Simulation summary

We ran r²SCAN+rVV10 on antipolar orthorhombic (Pbca) Hf0.5Zr0.5O2 with Ge on 6.25% of the cation sites (stress-free, one quasi-random Hf15Zr15Ge2O64 cell) (remark: not checked against measurements) and found that its shortest edge of the pseudocubic cell is 5.005 Å, its middle edge of the pseudocubic cell is 5.051 Å and its longest edge of the pseudocubic cell is 5.209 Å.
We ran harmonic transition-state theory on optB88-vdW//rev-vdW-DF2 on the CCHCHCHCCHCHC* fragmentation step giving CCHCHCHC* + CHCHC* on an Rh(111) slab (remark: the same calculation in rev-vdW-DF2 missed its lab check on barriers) and found that its log10 of the forward rate constant in s⁻¹ (200 °C) is 0.7, its log10 of the forward rate constant in s⁻¹ (300 °C) is 3.0, its log10 of the forward rate constant in s⁻¹ (400 °C) is 4.7 and its log10 of the backward rate constant in s⁻¹ (300 °C, per site at unit coverages) is 3.4.
We ran HSE on a copper dopant on an aluminum site (CuAl) in zinc-blende AlAs (F4̄3m, no. 216) and found that its distance from the Cu atom to its nearest neighbour, As (charge -2) is 2.38 Å and its displacement of the Cu atom from the lattice site (charge -2) is 0.00 Å.
When (B, Y)-codoped w-AlN with B on 8.33% and Y on 8.33% of cation sites (zero stress, one Al₄₀B₄Y₄N₄₈ special quasirandom structure (SQS)) is calculated with r²SCAN (remark: not checked against measurements), the lattice constant a is 3.142 Å and the lattice constant c is 4.955 Å.